{"formula": "KLiNb2O6", "sg": "C2, no. 5", "case": "(001) plane strained biaxially by +2.4%, remaining dimensions unchanged", "xc": "DFT (PBEsol)", "remark": "doubtful", "directionally averaged hole effective mass (harmonic mean) [m_e]": 1.951}
{"formula": "titanium dioxide", "sg": "Fd-3m, no. 227", "case": "(110) plane strained biaxially by -2.25%, remaining dimensions unchanged", "xc": "Buckingham (force field)", "strain energy per atom [meV atom⁻¹]": 14.48, "average in-plane stress (σxx + σyy)/2 (tensile > 0) [GPa]": -4.211}
{"formula": "SnPb5C4Ge2", "sg": "P3m1", "xc": "optB86b-vdW", "density of electronic states g(E) within roughly 0.4 eV on either side of the Fermi level [states/eV per atom]": 0.279}
{"formula": "CoFe", "sg": "Pm-3m, no. 221", "xc": "DFT (PBE)", "remark": "doubtful", "density of electronic states g(E) within roughly 0.2 eV on either side of the Fermi level [states/eV per atom]": 3.033, "Fermi velocity averaged over the Fermi surface [10⁵ m/s]": 1.766, "largest atomic spin magnetic moment [Bohr magnetons]": 0.991, "experiment": "ordered moment 2.9 μB (for Fe)"}
{"formula": "B2NP", "sg": "P3m1, no. 156", "case": "4 GPa", "xc": "PBE+D3(BJ)", "density of electronic states g(E) within roughly 0.4 eV on either side of the Fermi level [states/eV per atom]": 0.224}
{"formula": "ordered ReSe0.75Te1.25", "sg": "Pm, no. 6", "xc": "rev-vdW-DF2", "density of electronic states g(E) within roughly 0.4 eV on either side of the Fermi level [states/eV per atom]": 0.324}
{"formula": "ordered AlP0.75As0.25", "sg": "I-42m, no. 121", "xc": "GFN1-xTB (tight binding)", "elastic constant C44 [GPa]": 47.68, "Poisson's ratio (Voigt–Reuss–Hill average)": 0.279, "estimated Vickers hardness (empirical correlation) [GPa]": 5.433, "longitudinal sound speed in the polycrystalline material [km s⁻¹]": 6.630, "vt (polycrystal) [km s⁻¹]": 3.670, "θD from the mean sound velocity [K]": 438.3}
{"formula": "ordered Sn0.5Si0.5O2", "sg": "Cmmm, no. 65", "case": "(001) biaxial strain, ε = -1%", "xc": "DFT-LDA", "theoretical minimum vertical band gap [eV]": 2.586}